crystal  case  theory  remark  free-surface segregation energy from an interstitial site in bulk TiSi2 (negative if bound) (solute on the TiSi2 fracture surface) [eV]
interstitial B at the coincidence interface of C54 TiSi2(001) with N-terminated wurtzite AlN(000-1)  one solute atom per 0.79 nm², matched at 4:9 surface cells, rotated by 0.1°, AlN strained by 2.5% and 1.9%, with a the shortest axis and c the longest  DFT (r2SCAN)  not checked against measurements; an idealized interface, with no sites tried inside the AlN; the fracture surfaces are metastable; may not be fully relaxed; the conductor would break within itself first  -1.11